interface of GaAs with Al0.5Ga0.5As0.8125Sb0.1875 on GaAs(001)
functional: HSE06 + SOC
electron barrier from GaAs into Al0.5Ga0.5As0.8125Sb0.1875: 0.283 eV
hole barrier from GaAs into Al0.5Ga0.5As0.8125Sb0.1875: -0.0288 eV
calculated energy gap of GaAs: 1.30 eV
calculated energy gap of Al0.5Ga0.5As0.8125Sb0.1875: 1.56 eV

interface of AlxGa1−xN (x = 0.5625) with AlxGa1−xN (x = 0.0625) on GaN(0001)
functional: HSE06 + SOC
electron barrier from Al0.5625Ga0.4375N into Al0.0625Ga0.9375N: -0.585 eV
calculated energy gap of Al0.5625Ga0.4375N: 4.22 eV
calculated energy gap of Al0.0625Ga0.9375N: 3.35 eV

interface of Hg0.4375Mg0.5625S0.375Se0.625 with Hg0.375Cd0.625S0.875Te0.125 on MgSe0.875Te0.125(001)
functional: HSE06 + SOC
electron barrier from Hg0.4375Mg0.5625S0.375Se0.625 into Hg0.375Cd0.625S0.875Te0.125: -0.426 eV
hole barrier from Hg0.4375Mg0.5625S0.375Se0.625 into Hg0.375Cd0.625S0.875Te0.125: -0.368 eV
calculated energy gap of Hg0.4375Mg0.5625S0.375Se0.625: 1.71 eV
calculated energy gap of Hg0.375Cd0.625S0.875Te0.125: 0.914 eV

interface of InxGa1−xP (x = 0.5) with In0.625Al0.125Ga0.25As0.25P0.75 on GaAs(001)
functional: HSE06 + SOC
electron barrier from In0.5Ga0.5P into In0.625Al0.125Ga0.25As0.25P0.75: -0.148 eV
hole barrier from In0.5Ga0.5P into In0.625Al0.125Ga0.25As0.25P0.75: -0.173 eV
calculated energy gap of In0.5Ga0.5P: 1.94 eV
calculated energy gap of In0.625Al0.125Ga0.25As0.25P0.75: 1.62 eV